Computed values

short-circuited TiN(111)/Al<sub>0.67</sub>Sc<sub>0.33</sub>N(0001)/TiN(111) capacitor with a wurtzite film and Ti-terminated electrodes, 8 cation planes thick, ordered alloy with zigzag chains of the rarer cation, rock-salt TiN strained to fit the film, abrupt single-domain model, polarized from bottom to top, with one N vacancy in the layer of cation plane 4 from the bottom, one per 55 Å², neutral cell
functional: RPBE on r²SCAN+rVV10 geometries
remark: not checked against measurements; the electrode is strained by up to 5.6%
vacancy formation energy (relative to N2 at 0 K, uncorrected): 3.83 eV

surface reaction SiH<sub>3</sub>CH<sub>3</sub>* → CH<sub>3</sub>* + SiH<sub>3</sub>* over Si-terminated tetragonal MoSi<sub>2</sub>(112) pre-covered by 16.9 Si atoms per square nanometre, supercell area of 1.24 nm²
functional: harmonic transition-state theory on rev-vdW-DF2
remark: this method missed its lab check on clean surfaces' barriers; the surface itself rearranges; the layer rearranges into a lower form than its reference; the layer has a lower arrangement that the search missed; counts from the reactant's rearranged layer; the top may be too high, as its layer is in a higher form than the reactant's
log10 of the forward rate constant in s⁻¹ (200 °C): -3.8
log10 of the forward rate constant in s⁻¹ (300 °C): -1.1
log10 of the forward rate constant in s⁻¹ (400 °C): 0.7